DFT results

| crystal | space group | functional | remark | E_mix (ref. NbB2 and NbC2, both P63/mmc) [meV/atom] |
|---|---|---|---|---|
| B7CNb4 | P-6m2, #187 | PBEsol | doubtful: the cell and its end members may not have kept one structure | -10.38 |